First-principles data

Q: What does r²SCAN give for YPb2(021) (space group Cmcm)?
A: The work function is 4.06 eV.

Q: What does HSEsol give for Sc3MoN4 (space group I-43m)?
A: The net magnetic moment μ is 0.00 μB per atom.

Q: What does r2SCAN+U give for Ca5VO6 (space group C2/m)?
A: The enthalpy of formation is -3.08 eV atom⁻¹.

Q: What does r2SCAN+U give for NiAsO3 (space group P1)?
A: The net magnetic moment μ is 0.00 μB per atom.

Q: What does r2SCAN+D4, with independent particles give for ikunolite (Bi4S3) (space group R-3m)?
A: The imaginary refractive index k of the film at 248 nm is 2.87 and the film refractive index at 248 nm is 1.12.

Q: What does r2SCAN+rVV10 give for La6CoTl2 (space group Amm2)?
A: The enthalpy of formation is -0.27 eV atom⁻¹.

Q: What does Meep, on r2SCAN give for La3Pd2Al9 (space group Immm)?
A: The dense-line contrast of the mask is 92.2 % and the mask's best-focus shift between two pitches is 13.3 nm.

Measurements on Na4SnGe2S6 (monoclinic) find a band gap of 2.06 eV and a density of 3.054 g/cm³ (calculated from X-ray cell).
Task: estimate the HSE result for Na4SnGe2S6 (space group C2).
Answer: calculated minimum direct band gap 2.87 eV, calculated band-gap energy (incl. SOC) 2.68 eV, theoretical density 2.96 g/cc and decomposition energy ΔE_d (compound minus competing phases) 4 meV atom⁻¹

Q: What does r²SCAN give for ZrTe4 (space group P4/mcc)?
A: The Λ_50 at 300 K (phonon BTE, r2SCAN) is 51.7 nm and the proportion of heat-carrying phonon scattering due to four-phonon interactions in an r2SCAN BTE calculation at 300 K is 3.0 %.

Task: estimate the r2SCAN with the gap of HSE06, with independent particles result for Y2Pt2O7 (space group Fd-3m).
Answer: imaginary refractive index k of the film at 365 nm 0.00 and film refractive index at 365 nm 2.69

Task: estimate the r²SCAN result for ilmenite-type zinc metagermanate.
Answer: shear modulus μ 63 GPa and Young's modulus E 169 GPa

Q: What does r2SCAN+rVV10 give for Cu2CdGeTe3S (space group Cm)?
A: The lattice thermal conductivity along the most conductive direction at 300 K (BTE, r2SCAN) is 4.25 W m⁻¹ K⁻¹.